Simulation summary

We ran r2SCAN with spin–orbit coupling on PrSF [P4/nmm] and found that its undoped carriers of each sign (900 K) is 3.4e+15 per cm³.